Calculated properties

Fe₅Co₃Ni₂ (space group C2/m, no. 12) / PBEsol / net magnetic moment 1.99 μB/atom
LaPd4Ge2 (space group P42/mnm) / PBEsol / density of states within about 0.4 eV of the Fermi level 0.541 states/eV per atom
In2PAs (space group Pmm2), neutral In-on-P antisite (site 2 of 3), 32-atom cell, from the pure elements / HSE06 (remark: doubtful: it includes the strain energy of another functional's geometry) / formation energy 2.83 eV
GaAl₇P₈ (space group P3m1, no. 156), neutral aluminum-on-gallium antisite defect, 64-atom cell / B1WC / calculated widest gap near the Fermi level 2.578 eV / calculated gap between filled and empty levels 2.578 eV
Zr₂CSi (space group Pmn2₁, no. 31), (100) surface plane, 9.6 Å film / r2SCAN (remark: doubtful: it includes the strain energy of another functional's geometry) / surface energy 1.49 J/m2
Mg₂Rh₉Zn (space group P4/mmm, no. 123), ruthenium-on-rhodium substitution (site 1 of 4), 1 in 36 / PBEsol / density of states within about 0.4 eV of the Fermi level 1.140 states/eV per atom
PbB₂O₃F₂ (space group P31m, no. 157), 2D form, 1 layer / PBEsol / calculated smallest direct gap 4.080 eV
UNi₂P₂ (space group I4/mmm, no. 139), neutral phosphorus-on-nickel antisite defect, 25-atom cell, from the pure elements / HSE06 (remark: doubtful: it includes the strain energy of another functional's geometry) / formation energy 3.14 eV
In7P3AsSb3 (space group Cm), neutral In vacancy (site 5 of 7), 42-atom cell, from the pure elements / PBEsol+D3(BJ) (remark: doubtful: it includes the strain energy of another functional's geometry) / formation energy 1.73 eV
Y₃RhPd₂Sn₃ (space group P6̄2m, no. 189), (101̄0) surface plane, 13.0 Å film / PET-OMat-S (machine-learned potential) / surface energy 1.13 J/m2
BaCuZn2 (space group R-3m), (11-20) surface, 6.4 Å film / r2SCAN / density of states within about 0.2 eV of the Fermi level 0.682 states/eV per atom
Ba₂SiSe₅ (space group Cm, no. 8), neutral selenium vacancy (site 3 of 4), 32-atom cell / LDA / calculated widest gap near the Fermi level 1.175 eV / calculated gap between filled and empty levels 1.175 eV
Pt₃In₂ (space group P6₃/mmc, no. 194), germanium-on-platinum substitution, 1 in 24 / optB88-vdW (remark: doubtful: it includes the strain energy of another functional's geometry) / substitution energy 1.30 eV
ZrNbSe₄ (space group P2/m, no. 10) / rev-vdW-DF2 / density of states within about 0.2 eV of the Fermi level 0.453 states/eV per atom
KAuBr₃ (space group C2/m, no. 12), (100) surface plane, 5.4 Å film / PBEsol / electron affinity 4.72 eV
ScAl2GaO6 (space group R3), Ge substituting for Al (site 2 of 2), 1 in 8 / r2SCAN / lattice constant a 5.011 Å / lattice constant c 13.49 Å / mean distance from the doped site to its 6 nearest neighbours 2.084 Å / change in volume per atom 2.084 %